DFT results

When Ti3GeC (space group Cmcm) is calculated with vdW-DF2 (remark: doubtful: it includes the strain energy of another functional's geometry), the ΔH_f is -0.65 eV/atom.
We ran PBEsol on TiPdAu2 (space group Pmmn) and found that its ΔH_f is -0.50 eV/atom.
We ran r²SCAN+rVV10+SOC on Mo5 Pt10 Ta1 (space group Immm, no. 71) (remark: doubtful: it includes the strain energy of another functional's geometry) and found that its ΔH_f is -0.25 eV/atom.
We ran SevenNet-l3i5 (machine-learned potential) on S1 Sb2 Sc3 (space group P-3m1, no. 164) and found that its ΔH_f is -1.25 eV/atom.
We ran HSE06 on alpha-silicon nitride and found that its ΔH_f is -1.19 eV/atom. In the lab, it shows a formation enthalpy of -850.9 kJ/mol (α).
When MgAgBi (space group P4/nmm) is calculated with HSE06 (remark: doubtful: it includes the strain energy of another functional's geometry), the ΔH_f is -0.18 eV/atom.
When La1 N1 Ni1 (space group P42/mmc, no. 131) is calculated with optB88-vdW (remark: doubtful: it includes the strain energy of another functional's geometry), the ΔH_f is -1.02 eV/atom.
When Mo1 Ni1 Pd1 Pt1 (space group P4mm, no. 99) is calculated with r²SCAN+rVV10, the ΔH_f is -0.13 eV/atom.
We ran LDA on Nb1 Si4 Ti1 (space group C2/m, no. 12) (remark: doubtful: it includes the strain energy of another functional's geometry) and found that its ΔH_f is -0.58 eV/atom.
We ran vdW-DF-cx on Sn2GeSi4C3 (space group Cm) (remark: doubtful: it includes the strain energy of another functional's geometry) and found that its ΔH_f is 0.29 eV/atom.
We ran PBEsol on Fe5 Ga1 Ti4 (space group P4/mmm, no. 123) and found that its ΔH_f is -0.44 eV/atom.
We ran MACE-MPA-0 (machine-learned potential) on NiAgAl3 (space group R3m) and found that its ΔH_f is -0.07 eV/atom.
We ran r²SCAN-L on S6 Ti1 Zr2 (space group C2/m, no. 12) (remark: doubtful: it includes the strain energy of another functional's geometry) and found that its ΔH_f is -1.65 eV/atom.
When Ag1 Au4 Mn1 (space group P4/mmm, no. 123) is calculated with MACE-MPA-0 (machine-learned potential) (remark: not the ground state), the ΔH_f is -0.07 eV/atom.
We ran r²SCAN+D3(BJ) on a sheet of HfS2Br2 (space group C2/m) (1 layer) and found that its ΔH_f is -1.44 eV/atom.
When Au3 In4 Sb2 (space group Immm, no. 71) is calculated with r²SCAN+SOC (remark: doubtful: it includes the strain energy of another functional's geometry), the ΔH_f is -0.18 eV/atom.